Formula	Symmetry	Case	Theory	Remark	Formation energy from the elements [eV per atom]	measured
Sn2Ge2S4Se3Te	P3m1	4 + 4 superlattice	DFT-LDA	-	-0.26	-
CdHgO2	P3m1	-	DFT (PBE)	doubtful: it includes the strain energy of another functional's geometry	-0.57	-
Zr₂Ta₂C₂PN	P4/mmm	3:3 superlattice	LAK	doubtful: it includes the strain energy of another functional's geometry	-0.73	-
YNi2	Fd-3m	-	DFT (PBE)	doubtful: it includes the strain energy of another functional's geometry	-0.40	-
MnCoNi	I4mm	-	r²SCAN+rVV10	doubtful: it includes the strain energy of another functional's geometry	0.31	-
Hf4Pt2AlGa	Pmmm	1 + 1 superlattice	MACE-MPA-0 (machine-learned potential)	-	-0.67	-
Cd₃ZnS₂TeSe	Pm	1:1 superlattice	DFT (PBE)	-	-0.55	-
Ga3AlSb2As2	Pmm2	2 + 2 superlattice	PET-MAD-S 1.6 (machine-learned potential)	-	-0.34	-
chalcopyrite CdGeAs₂	I4̄2d	-	PBE+D3(BJ)	-	-0.04	formation enthalpy -64.8 kJ/mol
Ga3SbPAs	Pmm2	1 + 1 superlattice	PBEsol+D3(BJ)	-	-0.19	-
ordered Hf₀.₅Zr₀.₅N	C2/m	-	r2SCAN meta-GGA	-	-1.92	-
HfCoNi	P4̄m2	2:2 superlattice	DFT (PBEsol)	doubtful: it includes the strain energy of another functional's geometry	-0.44	-
TiTe₂	-	2D sheet	PBE+D3(BJ)	-	-0.55	-
TiMoS4	P-6m2	-	rev-vdW-DF2	-	-1.17	-
Nb3CN2	P-6m2	-	PET-OMat-S (machine-learned potential)	-	-0.87	-
chalcopyrite AgInTe₂	-	-	DFT (PBE)	doubtful: it includes the strain energy of another functional's geometry	-0.28	formation enthalpy -0.3187 eV/atom
Mg2Zn2S3Te	Pmm2	-	PBE+D3(BJ)	doubtful: it includes the strain energy of another functional's geometry	-0.98	-
TiWV₂O₈	P2	2:2 superlattice	DFT (PBEsol)	-	-2.51	-
AgCuIn₂Se₄	I4̄	-	DFT (PBE)	-	-0.43	-
SrS2	I4/mmm	-	MACE-MPA-0 (machine-learned potential)	-	-1.30	-
CoNiGeSi	Pmm2	-	PET-OMat-S (machine-learned potential)	doubtful: it relaxed to a cell whose proportions differ from the given one's by over 8%	-0.27	-
ordered Mg₀.₅Cd₀.₅O	P4̄m2	-	MACE-MPA-0 (machine-learned potential)	-	-1.93	-
Cu₂ZnSnSe₂S₂	C2	1:1 superlattice	PET-MAD-S 1.6 (machine-learned potential)	-	-0.53	-
W₂ReMoSe₈	P6̄m2	2:2 superlattice	PBE+D3(BJ)	-	-0.47	-
WGeSi	I4mm	-	DFT (PBE)	doubtful: it includes the strain energy of another functional's geometry	-0.06	-
TaS₂	-	2D sheet	rev-vdW-DF2	-	-1.19	-
SnSiCS	-	2D sheet	LAK	doubtful: it includes the strain energy of another functional's geometry	0.34	-
ordered Zr₀.₅Ti₀.₅Si	P2₁/m	2:2 superlattice	PET-OMat-S (machine-learned potential)	-	-0.82	-
NaLiTi₄O₆	P3̄m1	1:1 superlattice	DFT (PBE)	-	-2.49	-
Sc₂InN₃	P3m1	-	SevenNet-l3i5+D3(BJ) (machine-learned potential)	-	-1.15	-
NaLiMgGeO₄	C2/m	2:2 superlattice	DFT (PBE)	doubtful: it includes the strain energy of another functional's geometry	-1.99	-
LaY₂AlO₆	R3	-	r2SCAN meta-GGA	-	-3.57	-